At the r²SCAN level, the (010) facet of In3Al2P5 [Cm] (8.1 Å film) shows a surface energy σ of 0.81 J/m2.
According to r²SCAN, the (100) facet of InGaPAs [Pmm2] (10.1 Å film) has a theoretical smallest direct gap of 1.291 eV.